amorphous In2O3 (a-In2O3), O atom (of those within 4 Å) whose 1s level changes most at an O vacancy holding two H (charge 0) by LAK on r²SCAN geometries (remark: such values missed their lab check; a learned potential made the glass; some sites aren't minima in HSE06; some sites include a lasting rearrangement of the glass) → average magnitude of C_Q = e²qQ/h for ¹⁷O across 7 sites 3.08 MHz, lowest absolute value of C_Q(¹⁷O) across 7 sites 1.49 MHz, upper end of the range of ¹⁷O C_Q magnitudes across 7 sites 5.12 MHz, standard deviation (1σ) of the magnitude of the ¹⁷O quadrupolar coupling constant C_Q over 7 sites 1.16 MHz, mean magnitude of the nuclear quadrupole coupling constant C_Q of ¹⁷O over the 3 sites bonded to 3 In 3.96 MHz, mean magnitude of the nuclear quadrupole coupling constant C_Q of ¹⁷O over the 4 sites bonded to 4 In 2.42 MHz
uncovered (0001) face of ruthenium, band of the skeletal bend at N bonded to two C and two Ru (mixed with the rock of CH3 bonded to N; skeletal bend at N bonded to two C, Ru and Ti; the higher in wavenumber of 2 such; 2 modes per cell) at the reacting site after the step Ti(NMe2)4 → Ti(NMe2)3* + NMe2*, 1.0 nm² cell by rev-vdW-DF2 (remark: such values missed their lab check in r2SCAN+rVV10; the product may have lower forms) → harmonic freq. (intensity-weighted avg.) 510 1/cm
amorphous InZnO_x (In/Zn = 2/1), In atom (bonded to 4 O; 2.49 Å from the defect) at an O vacancy holding one H (charge +1; as H on metal; the missing O was bonded to 3 In and 1 Zn; nearest metals In at 2.1 Å, Zn at 2.4 Å, In at 2.6 Å, In at 2.7 Å and In at 3.0 Å) by r2SCAN (remark: such values missed their lab check, which had only other elements; a learned potential made the glass; includes a lasting rearrangement of the glass) → C_Q (e²qQ/h) of ¹¹⁵In -328 MHz, electric-field-gradient (EFG) asymmetry η 0.69
bond cleavage in HCOOH* to yield HCOO* and H* on Ir(111) with an acetylacetonate adlayer of 3.1 ligands nm⁻², 1.61 nm² cell, acac: acetylacetonate by rev-vdW-DF2 (remark: this method missed its lab check on clean surfaces' barriers; the layer rearranges into a lower form than its reference; the layer has a lower arrangement that the search missed; counts from the reactant's rearranged layer; the top may be too high, as its layer is in a higher form than the reactant's; the search may have missed a lower arrangement of the layer) → energy barrier for the surface reaction from the adsorbed initial state 0.83 eV
tetragonal strontium titanium oxide, substitutional technetium on the titanium site (TcTi), charge -1, spin 1, about C2h symmetry, nucleus: O with 2 Ti at 1.91 to 2.00 Å and 2 Sr at 2.65 to 2.71 Å, 4.42 Å from the atom with the most spin, mean of 4 alike by PBEsol on HSE06 geometries (remark: some of the distortion may be the host's own) → ¹⁷O hyperfine coupling (A_xx + A_yy + A_zz)/3 -0.23 MHz, A_dip(¹⁷O) (A∥ = A_iso + 2A_dip) -0.22 MHz, oxygen-17 quadrupole coupling constant (QCC) -0.51 MHz, N↑ − N↓ in the atom's Voronoi cell 0.001 electrons
diffusion of the pair of substitutional As and a vacancy on Si sites along the coincidence interface of tetragonal WSi2(110) with Ti-terminated TiN(111), matched at 4:9 surface cells, rotated by 0.2°, TiN strained by 1.2% and 0.4% by PBEsol (remark: the same calculation in r2SCAN missed its lab check; an idealized interface) → migration energy along [-111] 2.30 eV, migration barrier in the plane, perpendicular to [-111] 2.30 eV, migration barrier along the easiest direction, referenced to bulk 1.31 eV, migration barrier in the easiest direction minus the bulk's, plus the segregation energy 0.40 eV
OH-terminated m-HfO2(-111) (terminal OH: 2.3 nm⁻², bridging OH: 2.3 nm⁻²), Cl atom (bonded to In, and to Hf of the surface; one of 2 alike) of intact adsorbed InCl3, coverage 0.76 per nm² by PBEsol ΔSCF on r²SCAN+rVV10 geometries (remark: not checked against measurements) → Cl 2p3/2 XPS chemical shift referenced to the Cl atom bonded to In in the free InCl3 molecule -2.20 eV
rhombohedral (R3m) InGaZnO4 in which 6.25% of the In is replaced by Nb ([Nb] = 7.7×10²⁰ cm⁻³), crystal with Ga and Zn in separate layers, periodic array of neutral dopants, at the undoped r2SCAN lattice, site symmetry 3m, no spin-orbit coupling by LAK on r²SCAN geometries (remark: not checked against measurements; another form is close in energy, and other methods may prefer it; one dopant per cell can't show mixed charge states) → free-electron count per dopant 1
one-layer-thick 2D MoS2, one impact of a neutral 50 eV Ar atom, incident at 75° from the normal, on a line that passes 1.18 Å from S at the top and 0.63 Å from S at the top, slab at 0 K by r²SCAN molecular dynamics (remark: one trajectory, not a mean) → max. Ar depth relative to the highest host atom (positive below, negative above) -1.71 angstrom, projectile–S distance of closest approach 1.88 angstrom, maximum E_recoil over all S atoms of the slab 2.40 eV, maximum E_recoil over all Mo atoms of the slab 0.88 eV
beta-trisilicon tetranitride, substitutional selenium on the nitrogen site (SeN), charge +2, spin 1/2, on the N site with 3 Si at a mean 1.73 Å, about C3h symmetry, nucleus: Si with 4 N at 1.72 to 1.78 Å, 3.39 Å from the atom with the most spin, mean of 6 alike by HSE06 (remark: the isotropic part lacks core polarization) → ²⁹Si Fermi contact term 6.36 MHz, ²⁹Si anisotropic hyperfine parameter b (with A∥ = a + 2b) -0.46 MHz
wurtzite gallium(III) nitride, zinc-vacancy pair (ZnGa–VGa), net spin 2 μB at charge 0 and 3 μB at charge -1, in a metastable form at charge 0 by HSE06 (remark: the same atoms are lower as another defect; may be a broken-symmetry spin state; the spin is unsure; the carrier changes its orbital on the way; such barriers missed their lab check, and real ones can be far lower) → Marcus barrier for hole capture in charge state -1 0.20 eV
amorphous InZnO_x (In/Zn = 5/1), O atom (bonded to 4 In; 3.86 Å from the defect) at interstitial H (charge +1; as a hydroxyl; nearest metals Zn at 2.4 Å, In at 2.6 Å, Zn at 2.7 Å, In at 2.7 Å and In at 2.8 Å) by r2SCAN (remark: not checked against measurements; a learned potential made the glass; without the cell's charged background, about 0.2 eV higher per unit of positive charge; with the core hole its sign may differ) → ΔE_B(O 1s, initial state) with respect to the pristine-film O average 0.01 eV, O 1s binding energy shift in the initial-state approximation, relative to the same atom without the defect 0.11 eV